First-principles data

Within r2SCAN, rhombohedral U2ScNi9 (space group R3m) is found to have a computed band-gap energy of 0.0 eV.